First-principles data

| Formula | Space group | System | Method | Remark | Specific surface energy [J/m^2] | measured |
|---|---|---|---|---|---|---|
| ZnHgSeTe | #156 | (11-20)-oriented surface, t_film = 4.3 Å | LDA | - | 0.31 | - |
| Pb2CGe | R3m | (11-20) surface, 4.0 Å film | PBE | doubtful: it includes the strain energy of another functional's geometry | 0.39 | - |
| IrRhAl2 | P4/mmm | (110) surface, 6.3 Å film | optB88-vdW | doubtful: it includes the strain energy of another functional's geometry | 1.98 | - |
| Pd2CaP2 | #139 | (100)-oriented surface, t_film = 4.1 Å | r²SCAN+rVV10 | doubtful: it includes the strain energy of another functional's geometry | 1.19 | - |
| barium disilicide | #191 | (11-20)-oriented surface, t_film = 10.2 Å | PET-OMAD-S (machine-learned potential) | - | 0.45 | - |
| Fe2P-type Pt2Ge | - | (10-10)-oriented surface, t_film = 11.8 Å | r2SCAN | doubtful: it includes the strain energy of another functional's geometry | 1.43 | - |
| GeSiO4 | #20 | (110)-oriented surface, t_film = 15.2 Å | revTPSS | doubtful: it includes the strain energy of another functional's geometry | 0.84 | - |
| D019 AlZr3 | - | (0001)-oriented surface, t_film = 10.0 Å | PBEsol | - | 1.87 | - |
| SnMn3 | #194 | (0001)-oriented surface, t_film = 8.6 Å | PBE | - | 1.56 | - |
| A-type yttrium oxide | #164 | (0001)-oriented surface, t_film = 5.8 Å | MACE-MPA-0+D3(BJ) (machine-learned potential) | - | 1.04 | Y2O3 (cubic, Ia-3): mean surface energy 1.66 J/m² (surface enthalpy) |
| rock-salt MgS | Fm-3m | (001) surface, 15.5 Å film | LDA | doubtful: it includes the strain energy of another functional's geometry | 0.59 | - |
| CoFe2 | #69 | (001)-oriented surface, t_film = 12.1 Å | PET-OMat-S (machine-learned potential) | - | 2.53 | - |
| PtZrGe2 | #31 | (100)-oriented surface, t_film = 6.1 Å | PBEsol | - | 1.34 | - |
| Hg2Cd3Te5 | #119 | (100)-oriented surface, t_film = 6.9 Å | PBEsol | - | 0.25 | - |
| VHfN2 | #187 | (11-20)-oriented surface, t_film = 5.9 Å | r2SCAN | - | 2.18 | - |
| GaIn2As2Sb | #156 | (11-20)-oriented surface, t_film = 8.6 Å | PET-OMat-S (machine-learned potential) | - | 0.33 | - |
| MoTiN2 | #164 | (10-10)-oriented surface, t_film = 12.2 Å | PBE | doubtful: it includes the strain energy of another functional's geometry | 1.97 | - |
| HfTiO4 | Pc | (010) surface, 10.0 Å film | vdW-DF-cx | doubtful: it includes the strain energy of another functional's geometry | 1.74 | - |
| orthorhombic platinum silicide | #62 | (100)-oriented surface, t_film = 5.6 Å | PET-OMAD-S (machine-learned potential) | - | 1.63 | - |
| hexagonal GaInO3 | #194 | (10-10)-oriented surface, t_film = 11.5 Å | PBEsol | - | 1.05 | - |
| m-hafnium oxide | - | (001)-oriented surface, t_film = 7.9 Å | SevenNet-0 (machine-learned potential) | - | 1.29 | - |
| CuBa | #194 | (10-10)-oriented surface, t_film = 11.6 Å | MACE-MPA-0 (machine-learned potential) | - | 0.46 | - |
| stishovite (silica) | #136 | (110)-oriented surface, t_film = 8.9 Å | PBE+D3(BJ) | doubtful: it includes the strain energy of another functional's geometry | 1.65 | SiO2 (amorphous): mean surface energy 0.26 J/m² (296 K, total surface energy, anhydrous, heat of solution) |
| Sn4Pt | #68 | (001)-oriented surface, t_film = 9.8 Å | PBE | - | 0.59 | - |